Within r2SCAN+U+rVV10, NiCo2SnO6 [Pc, No. 7] is found to have a magnetization M of 0.2 μB/atom.
Sr8Ru4WTeO24 [P2/m, No. 10] was studied in r²SCAN, where its largest local moment equals 1.31 Bohr magnetons, its saturation magnetization equals 0.00 T and its lowest energy among non-FM spin configurations, referenced to FM equals -54 meV per magnetic atom.
Within r²SCAN, ScHf2N [P63/mmc, No. 194] is found to have a magnetization M of 0.0 μB/atom.
Zr4TaB2 [Pm, No. 6] was studied in r²SCAN, where its ΔEf equals -0.4 eV per atom.
Within the RPA on the volume (on PBEsol's orbitals), Na2CdSiO4 [I-42m, No. 121] is found to have a V_RPA of 13.60 Å³ per atom.
Within r²SCAN, Rh2O3(II)-type diiron trioxide(210) is found to have a surface formation energy of 1.1 J/m². As measured, Fe2O3 (haematite, R-3c) has a mean surface energy of 1.357 J/m² (surface free energy in vacuo).
Within r²SCAN, ZrSnGe [Cmcm, No. 63] is found to have a density ρ of 7.20 g/cm³, a ΔE vs. competing phases of 108 meV/atom, an energy of cohesion of 4.75 eV per atom and a density of states at the Fermi level of 0.42 per eV per atom.
Y3Rh2Ge [Pnma, No. 62] was studied in r²SCAN, where its average volume per atom equals 23 Å³ per atom.